First-principles data

LAK on r2SCAN geometries run on a-InGaZnO₄ at a low density of 5.24 g/cm³, O atom (neighbours Ga at 1.83 Å (which has 4 O), Ga at 1.88 Å (3 O), In at 2.09 Å (5 O); 3.16 Å from the defect) at an O vacancy (charge +1; the missing O was bonded to 2 Ga and 2 Zn; nearest metals Ga at 1.7 Å, Zn at 2.1 Å, Zn at 2.3 Å, Ga at 2.6 Å and Zn at 3.5 Å) (remark: not checked against measurements; a learned potential made the glass; the structure isn't a minimum in HSE06; this form is never the stable one in HSE06) finished: ¹⁷O isotropic hyperfine coupling constant = -38.9 MHz, ¹⁷O hyperfine coupling A_xx (smallest-magnitude principal value) = -30.7 MHz, principal ¹⁷O hyperfine coupling constant of intermediate magnitude = -30.7 MHz, ¹⁷O hyperfine tensor eigenvalue of greatest magnitude = -55.3 MHz